First-principles data

At the GGA-PBEsol level, Co1 Ge6 Mg7 O21 (space group P1, #1) (two widely spaced dopants) (remark: doubtful: the cells may differ in a second way, such as a distortion that only some of them made, so their differences needn't come from the stated change) shows an energy change ΔE on forming the pair from isolated defects of -0.121 eV.